DFT results

Formula & Symmetry & System & Functional & Remark & Result \\
\hline
orthorhombic HfTi$_{3}$ & Imm2 & - & r²SCAN & - & density of states within about 0.2 eV of the Fermi level 0.906 states/eV per atom; mean Fermi velocity 3.065 10⁵ m/s \\
rhombohedral Sb & R-3m & (11-20) surface, 10.8 Å film & PBE & doubtful & density of states within about 0.2 eV of the Fermi level 0.152 states/eV per atom \\